Simulation summary

Calculations on 2H-elemental silver with r²SCAN yield a C11 of 146 GPa, a C12 of 92.0 GPa, a C13 of 72.1 GPa, a C33 of 164 GPa and a C44 of 26.1 GPa.
With r²SCAN, we obtain for InTaF6 (R-3m, #166) a Bader volume averaged over In sites of 28.4 Å^3, a Bader volume averaged over Ta sites of 8.7 Å^3 and a Bader volume averaged over F sites of 16.4 Å^3.
With HSE, we obtain for NiSbO2 (C222_1, #20) a theoretical smallest valence-to-conduction band separation at the same k-point of 0.83 eV and a theoretical band-gap energy (incl. SOC) of 0.82 eV.
With r²SCAN, we obtain for GaIrO4 (I4_1md, #109) a C11 of 458 GPa, a C12 of 58.1 GPa, a C13 of 171 GPa, a C33 of 479 GPa, a C44 of 117 GPa and a C66 of 39.6 GPa.
With r²SCAN, we obtain for Ba2IrO6 (Fm-3m, #225) a net magnetization of 0.09 μ_B/atom.
With r²SCAN, we obtain for K3In3RuO8 (R-3m, #166) a principal EFG component Vzz at the K site of -4.98 ×10²¹ V/m², a potassium electric field gradient (EFG) asymmetry parameter of 0.22, a K NQCC (absolute value) of 7.27 MHz, a highest K NQR frequency of 3.66 MHz, a principal EFG component Vzz at the In site of 9.13 ×10²¹ V/m² and an indium electric field gradient (EFG) asymmetry parameter of 0.00.
Calculations on La2AuN (Pnma, #62) with r2SCAN+rVV10 yield a ρ × λ (worst axis) of 55.2 ×10⁻¹⁶ Ω m².
With r²SCAN, we obtain for Sc6RhCu5 (Cmmm) a real part of the dielectric function at 633 nm of -3.6 and an ε2 at 633 nm of 7.3.
Calculations on K3PaS8 (I-42m, #121) with r2SCAN+rVV10 yield an effective mass of electrons in the (001) plane of 14 m₀ and an electron effective mass along the c axis of 10 m₀.
With r²SCAN, we obtain for NaBC (P-6m2, #187) a mean atomic volume of 9.5 Å³ per atom.
Calculations on Ra2MnNpO6 (Fm-3m, #225) with r2SCAN+U yield a magnitude of the Mn spin magnetic moment with spin-orbit coupling of 4.14 μB, a magnitude of the Np spin magnetic moment with spin-orbit coupling of 1.26 μB and a total spin mag. moment incl. SO coupling of 5.93 μB per formula unit.
Calculations on ScMg3Pt12 (P4/mmm, #123) with r²SCAN yield a principal EFG component Vzz at the Sc site of -0.10 ×10²¹ V/m², a scandium electric field gradient (EFG) asymmetry parameter of 0.00, a Sc NQCC (absolute value) of 0.527 MHz and a highest Sc NQR frequency of 0.113 MHz.
With r2SCAN+rVV10 shifted to the HSE06 gap, we obtain for Hf3TeBr7 (Cm, #8) a long-wavelength limit of the optical refractive index n∞ of 2.41, a high-frequency dielectric constant of 5.79, an index of refraction at 589 nm of 2.64, a zero-frequency electronic birefringence Δn(0) of 0.174, a Δn at 589 nm of 0.695 and an optical absorption edge at 1 μm⁻¹ (direct transitions only) of 1.11 eV.
Calculations on HoNi4Cd (F-43m, #216) with r²SCAN yield a volume-normalised absorption cross-section of a small spherical particle in water over 400–700 nm of 21 μm²/μm³ and a volume-normalised absorption cross-section of a small spherical particle in water over 700–1350 nm of 3.9 μm²/μm³.
Calculations on K5BaNbP4 (Cc, #9) with r2SCAN+rVV10 yield an effective mass of electrons of 3.00 m₀.
With r2SCAN shifted to the HSE06 gap, we obtain for K3PaGe2O8 (P-3m1, #164) a long-wavelength limit of the optical refractive index n∞ of 1.74, a high-frequency dielectric constant of 3.02, an index of refraction at 589 nm of 1.76, a zero-frequency electronic birefringence Δn(0) of 0.040, a Δn at 589 nm of 0.042 and a reciprocal dispersive power of 40.